DFT results

- Y₂V₃O₉ (space group P2₁, no. 4): r2SCAN+U relative volume change on filling with lithium 0.3 %, average Li intercalation voltage 3.02 V, ΔE vs. competing phases (Li-filled host) 76 meV/atom, moles of Li atoms taken up per mole of host formula units 0.5, average binding energy of interstitial Li 3.02 eV